First-principles data

| Formula | Case | Method | Remark | Result |
|---|---|---|---|---|
| O vacancy near the SiO2/Si(001) interface (model 3) | 0.9 Å into the Si from interface 1, total charge 0, reaction: Si-Si + H2O → Si-OH + H-Si | r²SCAN | one path at one site in one model; the bonds that change differ from those named; not checked against measurements | transition-state energy relative to the isolated neutral site and gas-phase H2O 0.25 eV; ΔEFS vs. neutral site + H2O(g) -1.21 eV |
| near-interface V_O for SiO2 on the polar c-plane faces of 4H-SiC | 0.4 Å into the amorphous SiO2 from interface 2, the C face, (000-1), of 4H-SiC against SiO2, total charge 0, reaction: Si-C + H2O → Si-OH + H-C | RPBE | one path at one site in one model; the top is that of the reactants' approach, before the bond breaks; not checked against measurements | transition-state energy relative to the isolated neutral site and gas-phase H2O 2.04 eV |